First-principles data

Compound & Space group & System & Method & Remark & WF [eV] \\
\hline
IrRhZnSi(110) surface & F$\bar{4}$3m & 6.3 Å film & r2SCAN+D3(BJ)+SOC & - & 5.01 \\
Ta$_3$Ru$_4$Al(110) surface & P4/mmm & 8.6 Å film & DFT-PBEsol & - & 4.67 \\
LiBi(110) surface & P4/mmm & 7.1 Å film & r2SCAN+SOC & - & 4.06 \\
PdTe & R3m & (11-20) surface, 5.5 Å film & r2SCAN+rVV10 & - & 5.01 \\
Mn6Ge2P & P-62m & (10-10) surface, 21.9 Å film & DFT-PBEsol & - & 4.63 \\
Ru3Co2 & P-3m1 & (10-10) surface, 9.1 Å film & DFT-r2SCAN & doubtful & 4.75 \\
VNi$_2$Ga(100) surface & I4/mmm & 7.8 Å film & DFT-HSE06 & - & 4.57 \\
TaNbWMo(110) surface & P4mm & 4.5 Å film & r2SCAN+SOC & - & 4.58 \\
CaRuBN(100) surface & P4/nmm & 3.6 Å film & DFT-HSE06 & - & 2.81 \\
LaPdSn(10$\bar{1}$0) surface & P$\bar{6}$2m & 13.1 Å film & rev-vdW-DF2 & - & 2.95 \\
TiIn & - & (001)-oriented film, about 10 Å thick ({10-10} on the underlying hexagonal axes), with Ga for the outermost In & DFT-r2SCAN & doubtful & 4.54 \\
Bi2SbTe & R-3m & (11-20) surface, 11.5 Å film & DFT-HSE06 & doubtful & 4.27 \\